Ru at the coincidence interface of Mo(110) with Si-terminated 3C-SiC(111), one solute atom per 0.84 nm², matched at 6:5 surface cells, rotated by 19.5°, SiC strained by 2.3% and 0.2%
functional: r²SCAN
remark: not checked against measurements; an idealized interface, with no sites tried inside the SiC; includes a transfer of charge that parted faces wouldn't have
ΔE_seg (free surface) for a solute moving from a bulk Mo substitutional site onto the SiC fracture surface, negative if bound: -0.43 eV